Calculated properties

formula, space group, functional, result
TaNbS₄, No. 164, r²SCAN, share of sunlight that a flat surface absorbs 57 %; plasmonic quality −ε1/ε2 at 633 nm 0.10; reflectance at 633 nm 44 %; transmittance of daylight through a film 10 nm thick 63 %; contrast of the reflectance between polarisations at 633 nm 30 points; ratio of the second-greatest to the greatest of the three principal plasma energies 1
BaGa6, Cmmm, r²SCAN, share of sunlight that a flat surface absorbs 24 %; plasmonic quality −ε1/ε2 at 633 nm 0.81; reflectance at 633 nm 76 %; transmittance of daylight through a film 10 nm thick 16 %; contrast of the reflectance between polarisations at 633 nm 18 points
NiPtIn₂Sn₂, No. 115, r²SCAN, share of sunlight that a flat surface absorbs 35 %; plasmonic quality −ε1/ε2 at 633 nm 0.00; reflectance at 633 nm 49 %; transmittance of daylight through a film 10 nm thick 18 %; contrast of the reflectance between polarisations at 633 nm 1 points; mean ε2 of the transitions between bands from 800 to 2500 nm 23.3
HfMoP, No. 139, r²SCAN, share of sunlight that a flat surface absorbs 40 %; plasmonic quality −ε1/ε2 at 450 nm 0.00; reflectance at 450 nm 55 %; contrast of the reflectance between polarisations at 450 nm 1 points
BaZr2S3, P-3m1, r2SCAN+rVV10, share of sunlight that a flat surface absorbs 40 %; plasmonic quality −ε1/ε2 at 633 nm 0.68; reflectance at 633 nm 65 %; transmittance of daylight through a film 10 nm thick 45 %; contrast of the reflectance between polarisations at 633 nm 4 points; ratio of the second-greatest to the greatest of the three principal plasma energies 1
NbFeB, P-62m, r²SCAN, share of sunlight that a flat surface absorbs 43 %; plasmonic quality −ε1/ε2 at 633 nm 0.00; reflectance at 633 nm 54 %
YNiGa₂, No. 63, r²SCAN, share of sunlight that a flat surface absorbs 40 %; plasmonic quality −ε1/ε2 at 633 nm 0.29; reflectance at 633 nm 56 %; transmittance of daylight through a film 10 nm thick 34 %; contrast of the reflectance between polarisations at 633 nm 2 points; mean ε2 of the transitions between bands from 800 to 2500 nm 26.6
YNiSb₂, No. 129, r2SCAN+rVV10, share of sunlight that a flat surface absorbs 39 %; plasmonic quality −ε1/ε2 at 633 nm 0.17; reflectance at 633 nm 48 %
CaGaN, P4/nmm, r2SCAN+rVV10, share of sunlight that a flat surface absorbs 53 %; plasmonic quality −ε1/ε2 at 1550 nm 0.97; reflectance at 1550 nm 56 %; transmittance of daylight through a film 10 nm thick 60 %; contrast of the reflectance between polarisations at 1550 nm 63 points; ratio of the second-greatest to the greatest of the three principal plasma energies 1
SrZnSi, No. 194, r²SCAN, share of sunlight that a flat surface absorbs 56 %; plasmonic quality −ε1/ε2 at 300 nm 0.19; reflectance at 300 nm 47 %; transmittance of daylight through a film 10 nm thick 26 %; contrast of the reflectance between polarisations at 300 nm 26 points; ratio of the second-greatest to the greatest of the three principal plasma energies 1
GeAsTe, P3m1, r²SCAN, share of sunlight that a flat surface absorbs 13 %; plasmonic quality −ε1/ε2 at 300 nm 2.52; reflectance at 300 nm 78 %; transmittance of daylight through a film 10 nm thick 14 %; contrast of the reflectance between polarisations at 300 nm 3 points
TlIrO₃, No. 148, r²SCAN, share of sunlight that a flat surface absorbs 64 %; plasmonic quality −ε1/ε2 at 633 nm 0.00; reflectance at 633 nm 25 %; transmittance of daylight through a film 10 nm thick 71 %
TiP-type ZrAs, -, r2SCAN+rVV10, share of sunlight that a flat surface absorbs 46 %; plasmonic quality −ε1/ε2 at 633 nm 0.17; reflectance at 633 nm 54 %
Pd₂InSe₃, No. 164, r2SCAN+rVV10, share of sunlight that a flat surface absorbs 43 %; plasmonic quality −ε1/ε2 at 633 nm 0.00; reflectance at 633 nm 53 %; transmittance of daylight through a film 10 nm thick 22 %; contrast of the reflectance between polarisations at 633 nm 2 points
YCo₂B₂, No. 139, r²SCAN, share of sunlight that a flat surface absorbs 48 %; plasmonic quality −ε1/ε2 at 633 nm 0.00; reflectance at 633 nm 51 %; contrast of the reflectance between polarisations at 633 nm 0 points; ratio of the second-greatest to the greatest of the three principal plasma energies 0.77
Hf₃AlC₂ MAX phase, No. 194, r²SCAN, share of sunlight that a flat surface absorbs 49 %; plasmonic quality −ε1/ε2 at 633 nm 0.00; reflectance at 633 nm 46 %; transmittance of daylight through a film 10 nm thick 28 %; contrast of the reflectance between polarisations at 633 nm 11 points; ratio of the second-greatest to the greatest of the three principal plasma energies 1